Ti2NbCu3 (P-6m2) by r2SCAN → volume per atom 14.5 Å3/atom